Simulation summary

- fluorinated monoclinic HfO2 (-111) with 18.3 fluorine atoms per square nanometre, after 4.6 replacements per square nanometre of an O atom by 2 fluorine atoms, one impact of a neutral 50 eV Ar atom, perpendicular impact on a slab at 0 K, lateral offsets of 0.85 Å from F lying 2.1 Å below the uppermost host atom and 1.61 Å from Hf lying 2.9 Å below it, depth negative above that atom: r²SCAN molecular dynamics (remark: one trajectory, not a mean) gain in potential energy (at 0.8 fs) -0.03 eV, gain in potential energy (at 5 fs) -0.04 eV, gain in potential energy (at 9.2 fs) -0.03 eV, gain in potential energy (at 13.4 fs) 0.16 eV, gain in potential energy (at 17.6 fs) 1.27 eV, gain in potential energy (at 21.9 fs) 6.45 eV
- 2×1-reconstructed Si0.5Ge0.5(100) with one H on each dimer atom, modified by H-to-F replacement at 6.5 per nm², recoil ejection of Si from the surface, kick along the outward normal to the Si atom and not to its ligands, which has 3 Si-F and 1 Si-Ge bonds to the surface or its ligands and lies 0.98 Å below the highest atom, 1.22 nm² cell at 0 K, one trajectory after a recoil of 5.487 eV: r²SCAN molecular dynamics gain in potential energy (at 29.43 fs) 4.17 eV, gain in potential energy (at 58.85 fs) 3.82 eV